DFT results

rev-vdW-DF2 gives the dissociation step *RhCl(PF3)2 → *RhCl(PF3) + *PF3 on Al/Rh(111) with 11.4 Al atoms per nm² already on the surface (periodic surface cell of 1.57 square nanometres) (remark: this method missed its lab check on clean surfaces' barriers; the surface itself rearranges; the layer rearranges into a lower form than its reference; an adsorbed state may be short-lived; it may split as it lands; counts from the reactant's rearranged layer; the top may be too high, as its layer is in a higher form than the reactant's; the search may have missed a lower arrangement of the layer) an activation barrier from the adsorbed reactant of 1.11 eV.
rev-vdW-DF2 predicts that N2H4* → 2 NH2* on C2H5-precovered Ru(10-15) (5.9 C2H5/nm²) (periodic surface cell of 1.35 square nanometres) (remark: this method missed its lab check on clean surfaces' barriers; the layer has a lower arrangement that the search missed; the layer rearranges into a higher form than its reference, and a lower one may exist; the search may have missed a lower arrangement of the layer) has an activation barrier from the adsorbed reactant of 0.69 eV, a reverse activation barrier from the separately adsorbed products of 2.92 eV and an energy of the transition state less that on the clean surface, both relative to the gas of 1.43 eV.
RPBE//rev-vdW-DF2 gives the reaction AlH3(N(CH3)3)* → AlH3* + N(CH3)3* on Al-terminated Al3Ta(110) precovered with 7.2 Br per nm² (periodic surface cell of 1.4 square nanometres) (remark: the surface itself rearranges; the layer has a lower arrangement that the search missed; may include a further rebuilding of the surface; the saddle is mainly another motion than the bond's breaking; the reactant is unbound in this method, so this means little) an activation barrier from the adsorbed reactant of 0.58 eV.
rev-vdW-DF2 predicts that the reaction Al(CH3CH(CH2)CH3)2(Me-amd)* → Al(CH3CH(CH2)CH3)(Me-amd)* + CH3CH(CH2)CH3* on Al-terminated Ni2Al3(10-11) (Me-amd: N,N'-dimethylacetamidinate) (remark: this method missed its lab check; the barrier may be too low, as DFT didn't follow the whole path) has an activation barrier from the adsorbed reactant of 0.41 eV and an energy of the transition state relative to the gas-phase reactant of -1.94 eV.
rev-vdW-DF2 predicts that the reaction CH2CH(O)CCH* → CHCCH(CH)O* + H* on Ir(100) (remark: this method missed its lab check) has an activation barrier from the adsorbed reactant of 0.43 eV.
r²SCAN+rVV10//rev-vdW-DF2 predicts that the reaction CH3CHCH2N(CH3)CH3* → CH3N(CH3)CH2CHCH2* + H* on Al/Cu-terminated θ-CuAl2(101) (remark: the same calculation in rev-vdW-DF2 missed its lab check) has an activation barrier from the adsorbed reactant of 1.52 eV.
optB88-vdW//rev-vdW-DF2 predicts that the reaction TiCp2* → Ti(Cp)* + (Cp)* on N/Ti-terminated TiN(100) (remark: the same calculation in rev-vdW-DF2 missed its lab check; the saddle has no imaginary mode on a rigid slab; DFT didn't follow the whole path) has an activation barrier from the adsorbed reactant of 0.48 eV.
optB88-vdW//rev-vdW-DF2 gives the step CHCHCCC* → CHCHC* + C2* on the (001) surface of η2-CuAl (b < c < a) with Al/Cu termination (remark: the same calculation in rev-vdW-DF2 missed its lab check; the surface itself rearranges) an activation barrier from the adsorbed reactant of 1.48 eV.
rev-vdW-DF2 predicts that the reaction CoCp(CO)* → Co(Cp)* + CO* on Co(0001) (remark: this method missed its lab check) has an activation barrier from the adsorbed reactant of 0.35 eV.
rev-vdW-DF2 predicts that the NiSi(010) surface step CH3C(CH3)NCH(ad) → CH3C(CH2)NCH(ad) + H(ad) (Ni/Si-terminated, cell edges b < a < c) (remark: this method missed its lab check) has an activation barrier from the adsorbed reactant of 0.86 eV.
optB88-vdW//rev-vdW-DF2 predicts that the reaction SiH3SiH2SiH2* → SiH3SiH2* + SiH2* on Co/Si-terminated CoSi2(110) (remark: the same calculation in rev-vdW-DF2 missed its lab check; a bond is so stretched that an adsorbate may be little more than its pieces; the barrier may be far too high, as the path may not begin at the reactant's lowest pose) has an activation barrier from the adsorbed reactant of 0.50 eV.
RPBE//rev-vdW-DF2 predicts that CH2CH* → CH2* + CH* on the Si-terminated HfSi(210) surface (b < c < a) has an activation barrier from the adsorbed reactant of 1.73 eV.
RPBE//rev-vdW-DF2 predicts that the dissociation of adsorbed SiH3N(CH3)2 into adsorbed SiH2N(CH3)2 and H on CH2CHCH2-precovered Co/Si-terminated CoSi(100) (3.4 CH2CHCH2/nm²) (periodic surface cell of 1.17 square nanometres) (remark: an adsorbed state may be short-lived; it may split as it lands; the barrier may be too high, as the path starts above the reactants' lowest state; the layer rearranges into a higher form than its reference, and a lower one may exist; the reactant is unbound in this method, so this means little) has an activation barrier from the adsorbed reactant of 0.52 eV.
RPBE//rev-vdW-DF2 gives RuF5* → RuF4* + F* on H-precovered, Al-terminated RuAl(100) (14.9 H/nm²) (periodic surface cell of 1.07 square nanometres) (remark: the layer rearranges into a higher form than its reference, and a lower one may exist) an activation barrier from the adsorbed reactant of 0.50 eV.
rev-vdW-DF2 predicts that splitting of chemisorbed Al(CH3)2F into adsorbed Al(CH3)2 and a fluorine adatom on Al-terminated NiAl(100) (remark: this method missed its lab check) has an activation barrier from the adsorbed reactant of 0.47 eV and an energy of the transition state relative to the gas-phase reactant of -1.34 eV.
optB88-vdW//rev-vdW-DF2 gives the reaction CH2CHCH2* → CH2CHCH* + H* on Al/Rh-terminated RhAl(110) precovered with 4.0 Al(CH3) per nm² (1.01 nm² cell) (remark: the same calculation in rev-vdW-DF2 missed its lab check on clean surfaces' barriers) an activation barrier from the adsorbed reactant of 1.19 eV, a reverse activation barrier from the separately adsorbed products of 0.60 eV and an energy of the transition state less that on the clean surface, both relative to the gas of 0.25 eV.